DFT-r2SCAN run on Pt₃SiGe₄ (Pm, No. 6) finished: mean Si-site bond distance (CN = 10) = 2.972 Å